Computed values

diamond cubic silicon, Tc interstitial (Tc_i), charge -1, spin 1, about Td symmetry, nucleus: Si with 4 Si at 2.31 to 2.38 Å and 1 Tc at 2.46 Å, 2.46 Å from the atom with the most spin, mean of 4 alike by HSE06 (remark: sensitive to the k-mesh; the isotropic part lacks core polarization) -> Fermi-contact hyperfine coupling a for silicon-29 -5.69 MHz, anisotropic ²⁹Si hyperfine constant b (A∥ = a + 2b) 4.38 MHz